First-principles data

Cs17Pr18CuS36 in P3m1 by HSEsol => formation enthalpy -2.00 eV atom⁻¹